DFT results

r2SCAN meta-GGA run on O vacancy with added H near the amorphous Al2O3/amorphous InGaZn4O7 interface, distance from interface 2 into the amorphous Al2O3: 0.4 Å (remark: one site in one model; one charge is only metastable; the passivant doesn't stay bonded at the defect; a nearby site is lower; a lower state of another sort isn't counted; includes a wider rearrangement of the stack; an unsure charge correction; the same calculation in HSE06 missed its lab check) finished: Et − Ev (+3/+1), a-InGaZn4O7 = 1.89 eV
TASK run on H interstitial near the amorphous HfO2/amorphous InGaZn4O7 interface, 6.4 Å from interface 2 in a-InGaZn4O7, bonded to 1 O for q = +1 and to 1 Ga for q = -1 (remark: one site in one model; a metastable level in HSE06; the glass itself may hold the carrier; the same calculation in HSE06 missed its lab check) finished: Et − Ev (0/-1), a-InGaZn4O7 = 0.68 eV